{"formula": "Rb2InGaBr6", "sg": "Fm-3m", "xc": "r2SCAN+rVV10", "frequency of the uppermost Br NQR line [MHz]": 105}
{"formula": "quadruple perovskite Cu3Mn4O12Th", "xc": "r2SCAN+U", "frequency of the uppermost O NQR line [MHz]": 1.19}
{"formula": "Cs2LiCmI6", "sg": "Fm-3m", "xc": "r2SCAN+rVV10", "frequency of the uppermost I NQR line [MHz]": 69.0}
{"formula": "Br6Cs2PbZn", "sg": "Fm-3m", "xc": "r2SCAN+rVV10", "frequency of the uppermost Br NQR line [MHz]": 93.5}